scalar-relativistic ωB97M-V gives a pair of neutral Cu and Sr atoms in vacuum (lowest electronic state found, classical scattering by the repulsive part of the potential, by centre-of-mass energy) (remark: not checked against measurements) a transport cross-section σtr at E = 100 eV of 3.86 Å², a transport cross-section σtr at E = 300 eV of 2.41 Å², a transport cross-section σtr at E = 1000 eV of 1.37 Å² and a transport cross-section σtr at E = 3000 eV of 0.717 Å².
scalar-relativistic PBE0 predicts that an isolated pair of neutral Mg and Ga atoms (lowest electronic state found, classical scattering by the repulsive part of the potential, by centre-of-mass energy) (remark: not checked against measurements) has a transport cross-section σtr at E = 100 eV of 2.94 Å², a transport cross-section σtr at E = 300 eV of 1.74 Å², a transport cross-section σtr at E = 1000 eV of 0.841 Å² and a transport cross-section σtr at E = 3000 eV of 0.385 Å².
scalar-relativistic LDA gives a pair of neutral Ar and La atoms in vacuum (lowest electronic state found, classical scattering by the repulsive part of the potential, by centre-of-mass energy) (remark: not checked against measurements) a transport cross-section σtr at E = 100 eV of 4.84 Å², a transport cross-section σtr at E = 300 eV of 2.86 Å², a transport cross-section σtr at E = 1000 eV of 1.42 Å² and a transport cross-section σtr at E = 3000 eV of 0.699 Å².
scalar-relativistic ωB97M-V predicts that a pair of neutral Cr and Br atoms in vacuum (lowest electronic state found, classical scattering by the repulsive part of the potential, by centre-of-mass energy) (remark: not checked against measurements) has a transport cross-section σtr at E = 100 eV of 3.93 Å², a transport cross-section σtr at E = 300 eV of 2.40 Å², a transport cross-section σtr at E = 1000 eV of 1.24 Å² and a transport cross-section σtr at E = 3000 eV of 0.613 Å².
scalar-relativistic Hartree-Fock gives an isolated pair of neutral C and Te atoms (lowest electronic state found, classical scattering by the repulsive part of the potential, by centre-of-mass energy) (remark: not checked against measurements) a transport cross-section σtr at E = 100 eV of 3.05 Å², a transport cross-section σtr at E = 300 eV of 1.69 Å², a transport cross-section σtr at E = 1000 eV of 0.795 Å² and a transport cross-section σtr at E = 3000 eV of 0.342 Å².
scalar-relativistic ωB97M-V gives an isolated pair of neutral Kr and Lu atoms (lowest electronic state found, classical scattering by the repulsive part of the potential, by centre-of-mass energy) (remark: not checked against measurements) a transport cross-section σtr at E = 100 eV of 5.15 Å², a transport cross-section σtr at E = 300 eV of 3.18 Å², a transport cross-section σtr at E = 1000 eV of 1.76 Å² and a transport cross-section σtr at E = 3000 eV of 0.977 Å².
scalar-relativistic MP2 predicts that a pair of neutral O and V atoms in vacuum (lowest electronic state found, classical scattering by the repulsive part of the potential, by centre-of-mass energy) (remark: not checked against measurements) has a transport cross-section σtr at E = 100 eV of 1.95 Å², a transport cross-section σtr at E = 300 eV of 1.18 Å², a transport cross-section σtr at E = 1000 eV of 0.576 Å² and a transport cross-section σtr at E = 3000 eV of 0.237 Å².
scalar-relativistic Hartree-Fock predicts that a pair of neutral Mg and Si atoms in vacuum (lowest electronic state found, classical scattering by the repulsive part of the potential, by centre-of-mass energy) (remark: not checked against measurements) has a transport cross-section σtr at E = 100 eV of 2.57 Å², a transport cross-section σtr at E = 300 eV of 1.38 Å², a transport cross-section σtr at E = 1000 eV of 0.607 Å² and a transport cross-section σtr at E = 3000 eV of 0.238 Å².
scalar-relativistic CCSD(T) gives a pair of neutral Xe and La atoms in vacuum (lowest electronic state found, classical scattering by the repulsive part of the potential, by centre-of-mass energy) (remark: not checked against measurements; less sure, as one determinant describes the pair poorly) a transport cross-section σtr at E = 100 eV of 7.01 Å², a transport cross-section σtr at E = 300 eV of 4.18 Å², a transport cross-section σtr at E = 1000 eV of 2.21 Å² and a transport cross-section σtr at E = 3000 eV of 1.16 Å².
scalar-relativistic ωB97M-V gives a pair of neutral Be and Bi atoms in vacuum (lowest electronic state found, classical scattering by the repulsive part of the potential, by centre-of-mass energy) (remark: not checked against measurements) a transport cross-section σtr at E = 100 eV of 2.80 Å², a transport cross-section σtr at E = 300 eV of 1.55 Å², a transport cross-section σtr at E = 1000 eV of 0.713 Å² and a transport cross-section σtr at E = 3000 eV of 0.309 Å².
scalar-relativistic Hartree-Fock gives an isolated pair of neutral Li and K atoms (lowest electronic state found, classical scattering by the repulsive part of the potential, by centre-of-mass energy) (remark: not checked against measurements) a transport cross-section σtr at E = 100 eV of 1.78 Å², a transport cross-section σtr at E = 300 eV of 0.768 Å², a transport cross-section σtr at E = 1000 eV of 0.285 Å² and a transport cross-section σtr at E = 3000 eV of 0.0922 Å².
scalar-relativistic ωB97M-V predicts that a pair of neutral Ar and Tc atoms in vacuum (lowest electronic state found, classical scattering by the repulsive part of the potential, by centre-of-mass energy) (remark: not checked against measurements) has a transport cross-section σtr at E = 100 eV of 3.98 Å², a transport cross-section σtr at E = 300 eV of 2.42 Å², a transport cross-section σtr at E = 1000 eV of 1.27 Å² and a transport cross-section σtr at E = 3000 eV of 0.613 Å².
scalar-relativistic MP2 predicts that a pair of neutral P and I atoms in vacuum (lowest electronic state found, classical scattering by the repulsive part of the potential, by centre-of-mass energy) (remark: not checked against measurements) has a transport cross-section σtr at E = 100 eV of 4.53 Å², a transport cross-section σtr at E = 300 eV of 2.63 Å² and a transport cross-section σtr at E = 1000 eV of 1.33 Å².
scalar-relativistic MP2 gives a pair of neutral F and Sc atoms in vacuum (lowest electronic state found, classical scattering by the repulsive part of the potential, by centre-of-mass energy) (remark: not checked against measurements) a transport cross-section σtr at E = 100 eV of 2.19 Å², a transport cross-section σtr at E = 300 eV of 1.27 Å², a transport cross-section σtr at E = 1000 eV of 0.612 Å² and a transport cross-section σtr at E = 3000 eV of 0.249 Å².
scalar-relativistic PBE0 predicts that a pair of neutral Zr and Pd atoms in vacuum (lowest electronic state found, classical scattering by the repulsive part of the potential, by centre-of-mass energy) (remark: not checked against measurements) has a transport cross-section σtr at E = 100 eV of 4.57 Å², a transport cross-section σtr at E = 300 eV of 3.02 Å², a transport cross-section σtr at E = 1000 eV of 1.77 Å² and a transport cross-section σtr at E = 3000 eV of 0.941 Å².
scalar-relativistic r2SCAN gives a pair of neutral K and Ir atoms in vacuum (lowest electronic state found, classical scattering by the repulsive part of the potential, by centre-of-mass energy) (remark: not checked against measurements) a transport cross-section σtr at E = 100 eV of 4.14 Å², a transport cross-section σtr at E = 300 eV of 2.64 Å², a transport cross-section σtr at E = 1000 eV of 1.48 Å² and a transport cross-section σtr at E = 3000 eV of 0.772 Å².
scalar-relativistic ωB97M-V predicts that a pair of neutral Be and Kr atoms in vacuum (lowest electronic state found, classical scattering by the repulsive part of the potential, by centre-of-mass energy) (remark: not checked against measurements) has a transport cross-section σtr at E = 100 eV of 2.37 Å², a transport cross-section σtr at E = 300 eV of 1.17 Å², a transport cross-section σtr at E = 1000 eV of 0.495 Å² and a transport cross-section σtr at E = 3000 eV of 0.187 Å².
scalar-relativistic PBE0 predicts that a pair of neutral Pt and Au atoms in vacuum (lowest electronic state found, classical scattering by the repulsive part of the potential, by centre-of-mass energy) (remark: not checked against measurements) has a transport cross-section σtr at E = 100 eV of 5.77 Å², a transport cross-section σtr at E = 300 eV of 3.86 Å², a transport cross-section σtr at E = 1000 eV of 2.31 Å² and a transport cross-section σtr at E = 3000 eV of 1.35 Å².
scalar-relativistic Hartree-Fock predicts that a pair of neutral H and Xe atoms in vacuum (lowest electronic state found, classical scattering by the repulsive part of the potential, by centre-of-mass energy) (remark: not checked against measurements) has a transport cross-section σtr at E = 100 eV of 1.35 Å², a transport cross-section σtr at E = 300 eV of 0.599 Å², a transport cross-section σtr at E = 1000 eV of 0.217 Å² and a transport cross-section σtr at E = 3000 eV of 0.0699 Å².
scalar-relativistic ωB97M-V predicts that a pair of neutral H and In atoms in vacuum (lowest electronic state found, classical scattering by the repulsive part of the potential, by centre-of-mass energy) (remark: not checked against measurements) has a transport cross-section σtr at E = 100 eV of 1.11 Å², a transport cross-section σtr at E = 300 eV of 0.531 Å², a transport cross-section σtr at E = 1000 eV of 0.196 Å² and a transport cross-section σtr at E = 3000 eV of 0.0627 Å².
scalar-relativistic CCSD(T) predicts that an isolated pair of neutral Ni atoms (lowest electronic state found, classical scattering by the repulsive part of the potential, by centre-of-mass energy) (remark: not checked against measurements; a point of its curve is missing; less sure, as one determinant describes the pair poorly) has a transport cross-section σtr at E = 100 eV of 3.25 Å², a transport cross-section σtr at E = 300 eV of 2.03 Å², a transport cross-section σtr at E = 1000 eV of 1.08 Å² and a transport cross-section σtr at E = 3000 eV of 0.572 Å².
scalar-relativistic ωB97M-V gives a pair of neutral Ar and Ru atoms in vacuum (lowest electronic state found, classical scattering by the repulsive part of the potential, by centre-of-mass energy) (remark: not checked against measurements) a transport cross-section σtr at E = 100 eV of 3.89 Å², a transport cross-section σtr at E = 300 eV of 2.39 Å², a transport cross-section σtr at E = 1000 eV of 1.27 Å² and a transport cross-section σtr at E = 3000 eV of 0.620 Å².
scalar-relativistic PBE0 gives a pair of neutral Ni and Xe atoms in vacuum (lowest electronic state found, classical scattering by the repulsive part of the potential, by centre-of-mass energy) (remark: not checked against measurements) a transport cross-section σtr at E = 100 eV of 4.30 Å², a transport cross-section σtr at E = 300 eV of 2.78 Å², a transport cross-section σtr at E = 1000 eV of 1.56 Å² and a transport cross-section σtr at E = 3000 eV of 0.823 Å².
scalar-relativistic MP2 predicts that a pair of neutral Ge and Cd atoms in vacuum (lowest electronic state found, classical scattering by the repulsive part of the potential, by centre-of-mass energy) (remark: not checked against measurements) has a transport cross-section σtr at E = 100 eV of 4.47 Å² and a transport cross-section σtr at E = 300 eV of 2.90 Å².